First-principles data

Calculations on NaCl3 (space group R-3m) (+1% uniaxial strain along [1-100]) with MS1 (remark: doubtful: the cells may differ in a second way, such as a distortion that only some of them made, so their differences needn't come from the stated change) yield a hole mass (harmonic mean over directions) of 2.305 m_e, an energy relative to the unstrained cell of -0.288 meV/atom and a uniaxial stress, positive in tension of -0.070 GPa.

With DFT (PBEsol), we obtain for KTlC$_2$O$_6$ (space group #148) a formation energy of -1.44 eV per atom.

With DFT (PBEsol), we obtain for CdAlSbTe (space group R3m) a bulk modulus of 47 GPa.

With r2SCAN meta-GGA, we obtain for In$_2$GaPAs$_2$ (space group #6) a lattice constant a of 7.214 Å, a lattice constant b of 4.166 Å, a lattice constant c of 10.24 Å, a density of 5.182 g/cm³, a mean distance to the nearest neighbour of 2.503 Å and a β of the conventional cell of 90.02 °.

Calculations on Zr4ZnCdN (space group P-1) with MACE-MPA-0 (machine-learned potential) yield a volume of 18.6 Å³ per atom.

With DFT (PBEsol), we obtain for monoclinic Cu$_2$SiS$_3$ (+1.5% biaxial strain in the (001) plane) a hole mass (harmonic mean over directions) of 0.598 m_e, an energy relative to the unstrained cell of 4.273 meV/atom and a mean in-plane stress, positive in tension of 2.644 GPa.

Calculations on Mg2ZrMoN4 (space group P2/m) with SevenNet-0 (machine-learned potential) yield a shear modulus (Hill average) of 85.06 GPa, a Young's modulus (Hill average) of 222.2 GPa, a Poisson's ratio (Hill average) of 0.306, a longitudinal speed of sound in a polycrystal of 7.368 km/s, a transverse speed of sound in a polycrystal of 3.894 km/s and an elastic Debye temperature of 586.4 K.

With PBEsol+D3, we obtain for CsNa2As (space group Pmmn) a formation energy of -0.38 eV per atom.

Calculations on PbO$_2$ (space group #141) (+3% biaxial strain in the (100) plane) with r2SCAN meta-GGA yield a lattice constant c of 11.07 Å, a density of 7.988 g/cm³, a mean distance to the nearest neighbour of 2.158 Å, a shortest distance from O to its first shell of neighbours of 2.152 Å, a longest distance from O to its first shell of neighbours of 2.237 Å and a strain normal to the (100) plane of -2.410 %. In the lab, unstrained PbO2 (P42/mnm) shows a density of 9.3 g/cm³ (specific gravity).

Calculations on TaNbC2 (space group P-3m1) with AM05 yield a theoretical band gap of 0.00 eV.

Calculations on Nb$_2$O$_5$ (space group #12) with DFT (PBEsol) (remark: doubtful: a label or description may not fit the structure that was computed) yield a theoretical smallest direct gap of 2.727 eV. Experiment gives Nb2O5 (orthorhombic, Pbam) a band gap of 3.5 eV.

Calculations on OsSb$_6$O$_{12}$ (space group #148) with r2SCAN+D3(BJ) (remark: doubtful: two programs disagree under rev-vdW-DF2) yield a lattice constant a of 10.37 Å, a lattice constant c of 9.103 Å and a mean distance from the Sb site to its 7 nearest neighbours of 2.507 Å.

With DFT (PBEsol), we obtain for V$_3$Zn (space group #221) (no spin) a volume of 13.1 Å³ per atom.

Calculations on Mo$_4$Cu$_3$ (space group #69) with DFT-LDA yield a density of states within about 0.2 eV of the Fermi level of 0.632 states/eV per atom.

With r2SCAN meta-GGA, we obtain for MnPd$_{11}$ (space group #71) (remark: not the ground state) a theoretical band gap of 0.00 eV.

Calculations on Sr$_2$CN$_2$H$_2$ (space group #164) with r2SCAN meta-GGA yield a formation energy of -0.86 eV per atom.